DFT results

Formula	Symmetry	Functional	Energy separation ΔE to the next valence band [eV]
Cd8Te7Se	F-43m	r2SCAN+rVV10	0.00
AcScMoO6	P312	r2SCAN	0.30
DyHIBr	R3m	r2SCAN+rVV10	0.05
BeLi4Br6	Cc	r2SCAN+rVV10	0.00
ordered Zr0.5Ti0.5O2	P2/c	r2SCAN	0.00
ScBeKTe3	Cmcm	r2SCAN+rVV10	0.16
BiAl2S4	P4/nnc	r2SCAN	0.00
potassium dimesoperiodate (K4I2O9)	P63/mmc	r2SCAN	0.00
TiTl2F6	P-3m1	r2SCAN	0.00
silicon diselenide (SiSe2)	P-4m2	r2SCAN+rVV10	1.61
CsRe3S4Br2	P21/c	r2SCAN+rVV10	0.00
Zn2SrF6	P-31m	r2SCAN	0.00
SnMg2F6	P-31m	r2SCAN	2.82
Ho2C3O9	I213	r2SCAN	0.00
LiAl2PN4	I-42m	r2SCAN	0.66
Ac2CeRb2O6	C2/m	r2SCAN	0.04